Computed values

| formula | space group | case | functional | remark | surface energy per unit area [J m-2] |
|---|---|---|---|---|---|
| Y3PdAg2 | P4/mmm | (110) surface, 5.0 Å film | vdW-DF3-opt2 | doubtful: it includes the strain energy of another functional's geometry | 1.13 |
| orthorhombic Cu2GeSeTe2(100) surface | Imm2 | film thickness 4.2 Å | PBEsol | - | 0.35 |
| rhombohedral Ag2Al3(10-11) surface | R-3m | film thickness 7.6 Å | HSE06 | doubtful: it includes the strain energy of another functional's geometry | 0.93 |
| tetragonal NbNi2(001) surface | I4/mmm | film thickness 15.6 Å | r2SCAN | - | 2.61 |
| tetragonal Au2NSr4(001) surface | I4/mmm | film thickness 15.7 Å | PBEsol | - | 0.40 |
| monoclinic CGe3Si(010) surface | Cm | film thickness 5.5 Å | PBEsol | - | 0.90 |
| CrFe2Rh | I4/mmm | (100) surface, 5.4 Å film | PBEsol | doubtful | 2.89 |
| hexagonal Ca2Ga6La(10-10) surface | P6/mmm | film thickness 12.7 Å | PBEsol | - | 1.21 |
| GaBN2 | P3m1 | (11-20) surface, 7.2 Å film | r2SCAN | - | 0.69 |
| Fe6Co | I4/mmm | (110) surface, 5.9 Å film | r2SCAN | - | 2.61 |
| monoclinic ordered NaCl0.8Br0.2(110) surface | C2/m | film thickness 15.1 Å | PBEsol | - | 0.39 |
| tetragonal F6MnNaRb2(100) surface | I4/mmm | film thickness 11.7 Å | r2SCAN+rVV10 | doubtful: it includes the strain energy of another functional's geometry | 0.54 |
| HfCu2 | P6/mmm | (10-11) surface, 20.1 Å film | optB86b-vdW | doubtful: it includes the strain energy of another functional's geometry | 1.92 |
| trigonal AlLaO6W(11-20) surface | P312 | film thickness 7.6 Å | HISS+SOC | doubtful: it includes the strain energy of another functional's geometry | 1.39 |
| SrN6 | Fddd | (010) surface, 14.4 Å film | HSE06 | - | 0.31 |
| monoclinic CO5Ti4(100) surface | C2/m | film thickness 6.1 Å | OFR2 | doubtful: it includes the strain energy of another functional's geometry | 0.83 |
| hexagonal Ga3In2NiY3(10-10) surface | P-62m | film thickness 6.1 Å | r2SCAN+rVV10 | - | 1.19 |
| orthorhombic Ba2Bi2Mg(110) surface | Cmc2_1 | film thickness 4.8 Å | PBEsol | - | 0.54 |
| hcp Ba(10-10) surface | P6_3/mmc | film thickness 3.8 Å | TM | doubtful: it includes the strain energy of another functional's geometry | 0.49 |
| monoclinic CdNaS3Sb(001) surface | C2/c | film thickness 16.5 Å | r2SCAN | - | 0.13 |
| orthorhombic AgAu2GeSr(100) surface | Imm2 | film thickness 8.8 Å | PET-OMAD-S (machine-learned potential) | - | 0.81 |
| tetragonal Ir5MoTi4(101) surface | P4/mmm | film thickness 8.5 Å | HSE06 | doubtful: it includes the strain energy of another functional's geometry | 2.78 |
| monoclinic IrTi4Zr(010) surface | C2/m | film thickness 9.0 Å | r2SCAN | - | 1.91 |
| rhombohedral Ag2Cu4Ni(11-20) surface | R3m | film thickness 5.3 Å | r2SCAN | - | 1.38 |